InAl3P4 (P-43m), Zn on In's site, an ordered alloy by HSE => Zn–P nearest-neighbour bond length for charge 0 2.36 Å, off-center displacement of Zn (charge state 0) 0.06 Å, Zn–P nearest-neighbour bond length for charge -1 2.39 Å, off-center displacement of Zn (charge state -1) 0.00 Å